Simulation summary

NbPtAl (#216) (elements: metals) was studied in r2SCAN meta-GGA, where its lowest antisite pair formation energy equals 3.51 eV.
Within r2SCAN meta-GGA, the (0001) surface of NdBe2BN3H (#190) is found to have a surface formation energy of 0.97 J/m².
Within r2SCAN meta-GGA, the (0 0 1) surface of ZrP2 (#129) is found to have a surface formation energy of 0.87 J/m².
Within HSE06 hybrid DFT, La2CuInS5 (#36) is found to have a calculated band gap E_g of 1.08 eV.
Cs2Cd3S4 (Ibam) was studied in r2SCAN+rVV10, where its shear elastic modulus equals 14 GPa and its elastic modulus equals 37 GPa.
Within r2SCAN meta-GGA, Co3Ir7 (#12) is found to have an elongation of the Wulff polyhedron of 1.02, an equilibrium morphology flatness of 1, a mean specific surface energy of the Wulff polyhedron of 2.41 J/m², a formation energy ΔE_f for a 5 nm crystallite of 0.306 eV atom⁻¹ and an equilibrium morphology sphericity of 0.91.
Within r2SCAN meta-GGA, Ba2CdAs2 (#72) is found to have a theoretical density of 5.42 g/cm³, a decomposition energy (negative if stable) of 37 meV per atom and an E_coh of 3.30 eV atom⁻¹.
The (010) surface of WFeIr2 (Cmcm) was studied in r2SCAN meta-GGA, where its surface formation energy equals 2.44 J/m².
Within r2SCAN meta-GGA, Cu4Pd12S7 (#217) is found to have a formation enthalpy of -0.32 eV atom⁻¹.
Within r2SCAN+U, ZnW2O6 (#31) is found to have a formation enthalpy of -1.94 eV atom⁻¹.
Within an independent-particle absorption spectrum with spin-orbit coupling (r2SCAN, with HSE06's shift), Bi2Sc3SbO12 (P2/c) (gap: HSE06, wavelength: 589, thickness: 500) is found to have a calculated absorption onset offset E_onset − E_g including SOC of 0.12 eV, a refractive index n at 589 nm (with SOC) of 2.21 and a birefringence Δn at 589 nm including spin-orbit coupling of 0.085.
Within r2SCAN meta-GGA, Mn2GaCrS4 (#164) is found to have a theoretical density of 3.74 g/cm³, a decomposition energy (negative if stable) of 149 meV per atom and an E_coh of 3.93 eV atom⁻¹.
SrLa2Rh4As4 (#47) was studied in r2SCAN meta-GGA, where its V/N equals 20.5 Å³ per atom.
Within r2SCAN meta-GGA, the (01-18) surface of KZr2N2Se2 (#166) is found to have a surface formation energy of 0.45 J/m².
Li7BiS2 (#62) was studied in r2SCAN+rVV10, where its V/N equals 16.8 Å³ per atom.
The (1 0 0) surface of Ba8Bi2O11 (#14) was studied in RPBE (remark: relaxed again to a volume 9% larger than its try's), where its RPBE adsorption energy of H2O equals -0.63 eV.
K3Ni5ZnAs6 (#44) was studied in r2SCAN+rVV10, where its net magnetization equals 0.00 μB/atom.
Within r2SCAN meta-GGA, the (1 1 0) surface of V2Ru (#139) is found to have a surface formation energy of 3.06 J/m².
CuHg2Cd8MoTe8Se4 (#8) was studied in HSE06 hybrid DFT, where its calculated E_g (direct) equals 0.85 eV.
Within HSE06 hybrid DFT, Zn3In2O6 (#160) is found to have a calculated band gap E_g of 2.23 eV. In the lab, Zn3In2O6 (lamellar, wurtzite-type ZnO slabs interspersed with InO3 lamella, R-3m) shows a band gap of 2.6 eV.
Within derived from HSE06, and from a hydrogen-like model (on r2SCAN+rVV10's band mass), and from the study of a defect (r2SCAN+rVV10, against HSE06's band edges), N on C's site in Ba3SrC6 (P1) is found to have an ionised-donor formation energy ΔE_f at the CB minimum of 0.29 eV.
ZrTa2O7 (Cm) was studied in HSEsol, where its net magnetization equals 0.00 μB/atom.
Na2Ni2Mo3O12 (Pna21) was studied in r2SCAN+U, where its V/N equals 13.3 Å³ per atom.
Rb2ThO3 (C2/m) was studied in r2SCAN+rVV10, where its mean specific surface energy of the Wulff polyhedron equals 0.63 J/m², its percentage area of the main crystallographic form in the equilibrium habit equals 49 %, its equilibrium morphology flatness equals 1.13, its elongation of the Wulff polyhedron equals 1.01, its equilibrium morphology sphericity equals 0.88 and its formation energy ΔE_f for a 5 nm crystallite equals -2.689 eV atom⁻¹.
Within HSEsol, Mg3Cd4Zn8SnSe16 (#115) is found to have a formation enthalpy of -0.85 eV atom⁻¹.
Within r2SCAN meta-GGA, MgZnO2 (#141) is found to have an E_ST(h⁺) of 0.06 eV and a separation between the STH level and the top of the valence band of 0.84 eV.
Within r2SCAN, initial state alone, InAlP2 (Cm) (element: P) is found to have a mean P 2p3/2 core-electron binding energy (CEBE) neglecting final-state effects of 127.01 eV and an initial-state ΔE_B of P 2p3/2 (max − min over sites) of 0.11 eV.
PmN (#225) was studied in HSE06 hybrid DFT (remark: 4f levels left out), where its calculated band gap E_g equals 0.61 eV.
BeNiAl4O8 (#166) was studied in r2SCAN+U, where its theoretical density equals 4.08 g/cm³ and its decomposition energy (negative if stable) equals 5 meV per atom.
Within r2SCAN meta-GGA, AlTiNbO6 (#65) is found to have a formation enthalpy of -3.13 eV atom⁻¹.
Within derived from HSE06, and from the study of self-trapping (r2SCAN+rVV10, with the carrier's self-interaction removed), with any spin-orbit correction, Rb3(SH)2(SeH) (#14) is found to have a calculated energy gap, corrected for any spin-orbit coupling, minus the depth of the self-trapped hole (STH) state measured from the VBM of 1.81 eV.
PbHf3N2 (P63/mmc) was studied in r2SCAN meta-GGA, where its formation enthalpy equals -1.25 eV atom⁻¹.